Computed values

r2SCAN+rVV10 gives CdLuCsSe$_3$ [Cmcm] a shear modulus of 19 GPa and a Young's modulus of 47 GPa.
r2SCAN+rVV10 predicts that HfGeS$_3$ [Pnma] has a shear modulus of 18 GPa and a Young's modulus of 45 GPa.
r2SCAN gives MgSr$_2$Ge$_2$O$_7$ [P-42$_1$m] a shear modulus of 39 GPa and a Young's modulus of 101 GPa.
r2SCAN gives Mo$_8$ZrSc$_{15}$O$_{48}$ [P1] a shear modulus of 85 GPa and a Young's modulus of 221 GPa.